First-principles data

Compound; Space group; Case; Method; Remark; Result
Y8NiAu2; C2/m, no. 12; -; r2SCAN; -; "magnitude of CQ(Au) 288 MHz; highest NQR transition frequency for Au 152 MHz"
Mn2Pd9Ga; P4/mmm, no. 123; -; r2SCAN + spin-orbit coupling; -; "orbital magnetic moment of manganese with spins along c 0.013 μ_B; local orbital moment on Mn for spin quantisation along the a axis 0.014 μ_B"
VMn2Si6; C222; -; r2SCAN + spin-orbit coupling; -; "orbital moment μL of Mn for b-axis magnetisation -0.002 μ_B; local orbital moment on Mn for spin quantisation along the a axis 0.004 μ_B"
Cs2OsI2Cl4; I4/mmm, no. 139; -; r2SCAN+rVV10; -; "magnitude of CQ(Os) 701 MHz; highest NQR transition frequency for Os 352 MHz; EFG asymmetry parameter η at the I site 0.25"
TiN(100) (Fm-3m) on a PbCl2(100) (Pnma) substrate; -; -; r2SCAN+rVV10 with HSE06 band edges; this method failed a lab check: a barrier's change between two metals on one substrate; n-type SBH 0.20 eV
Sr2Ge(001) (Pnma)/As2Te3(100) (C2/m) junction; -; -; r2SCAN+rVV10 with HSE06 band edges; this method missed its lab check; valence band lineup (film measured from the substrate) 0.48 eV
W3Cr13; Amm2, no. 38; -; r2SCAN + spin-orbit coupling; -; MCA energy 0.14 meV per magnetic atom
Cd(0001) on top of Sr-terminated cubic perovskite-structured SrVO3(001); -; -; r2SCAN+rVV10; -; separation between the metal and substrate slabs 3.13 Å
V2Mn3Si; Cmmm; -; r2SCAN + spin-orbit coupling; -; "magneto-crystalline anisotropy energy density K_MCA 0.13 MJ/m³; MCA energy 0.013 meV per magnetic atom; anisotropy field 0.44 T; magnetic hardness parameter 0.56"
Ba5P4; Pnma, no. 62; -; r2SCAN+rVV10 and r2SCAN; -; h⁺ polaron eff. mass 1.2 m_0
Sr4IrSn8; Pmm2, no. 25; 193Ir Mössbauer effect; r2SCAN; -; "Ir quadrupole splitting -1.55 mm/s; principal EFG component Vzz at the Ir site -10.0 ×10²¹ V/m²; EFG asymmetry parameter η at the Ir site 0.15"
Pd4Cu4Au; I4/mmm, no. 139; -; r2SCAN; -; EFG asymmetry parameter η at the Pd site 0.78
Y4Pt3Au; Pmm2; 197Au Mössbauer spectrum; r2SCAN; -; "Au quadrupole splitting 2.07 mm/s; principal EFG component Vzz at the Au site 17.7 ×10²¹ V/m²; EFG asymmetry parameter η at the Au site 0.80"
IrPdAl4; C2/m, no. 12; -; r2SCAN; -; "principal EFG component Vzz at the Ir site -10.7 ×10²¹ V/m²; EFG asymmetry parameter η at the Ir site 0.72; magnitude of CQ(Ir) 211 MHz; highest NQR transition frequency for Ir 114 MHz; EFG asymmetry parameter η at the Pd site 0.36"
Nb3Ir2In3; P-62m, no. 189; -; r2SCAN; -; "principal EFG component Vzz at the Ir site -3.10 ×10²¹ V/m²; EFG asymmetry parameter η at the Ir site 0.00"
monolayer GeBi2Te4 stacked on monolayer WSe2; -; -; HSE06 with a spin-orbit shift; -; "theoretical Eg(bottom layer) 1.720 eV; theoretical Eg(top layer) 0.532 eV"
BaTe4O9; C2/c, no. 15; vanadium on the tellurium site, 8f site at (0.11, 0.17, 0.28); r2SCAN with HSE06 band edges; -; PL FWHM (300 K, hole capture, initial charge 0) 0.73 eV
TlTcBr6; C2/m, no. 12; -; r2SCAN + spin-orbit coupling; -; "orbital moment μL of Tc for b-axis magnetisation 0.027 μ_B; Tc orbital magnetic moment (spin quantization axis along [101]) 0.034 μ_B"
MgMn2Ga2; P4/mbm, no. 127; -; r2SCAN + spin-orbit coupling; -; "orbital magnetic moment of manganese with spins along c 0.015 μ_B; local orbital moment on Mn for spin quantisation along the a axis 0.017 μ_B"
Sc3IrGa2Al3; P-62m, no. 189; 193Ir Mössbauer effect; r2SCAN; -; "Ir quadrupole splitting -1.43 mm/s; principal EFG component Vzz at the Ir site -9.30 ×10²¹ V/m²; EFG asymmetry parameter η at the Ir site 0.00"
SnAs4Se7; P-3m1, no. 164; -; r2SCAN + spin-orbit coupling; The undoped crystal's own electrons and holes change the coefficient by 10 μV/K or more up to 10¹⁸ per cm³ at 300 K, up to 10¹⁹ at 600 K and up to 10²⁰ at 900 K, and the second set's often at heavier doping and lower temperature too. Those values, of which some even have their sign reversed, hang on the gap, and on giving electrons and holes the same relaxation time. r2SCAN usually makes a gap too narrow. HSE06 gives these bands a gap of 0.42 eV; "intrinsic c-axis thermopower at 300 K 250 μV/K; intrinsic c-axis thermopower at 600 K 425 μV/K; intrinsic c-axis thermopower at 900 K 261 μV/K"
Sc4FeCu3; P4/mmm; -; r2SCAN; -; "Néel transition temperature 655 K; mean-field estimate of the ordering temperature 1040 K; θCW 994 K; magnon bandwidth 793 meV"
NaBC4O8; Cmcm; at 300 K; r2SCAN; -; "a-axis lattice thermal conductivity of a single 100 nm grain 1.1 W/m-K; κL along c in a single 100 nm grain 1.3 W/m-K"
CrCo7; P-6m2, no. 187; -; r2SCAN + spin-orbit coupling; -; "magneto-crystalline anisotropy energy density K_MCA -0.27 MJ/m³; MCA energy -0.018 meV per magnetic atom"